{"formula": "Rh(acac)(cod) adsorbed on Rh(111) precovered with 3.8 NH per nm²", "case": "1.57 nm² cell, acac: acetylacetonate, cod: 1,5-cyclooctadiene", "xc": "rev-vdW-DF2", "longest Rh–C bond in the adsorbed species [angstrom]": 2.14}